Calculated properties

Calculations on monoclinic Sn₂Zn₂Se₃Te in Cm with DFT-PBEsol (remark: doubtful: the gap is so narrow that the bands may be inverted) yield a hole mass (harmonic mean over directions) of 0.594 m_e.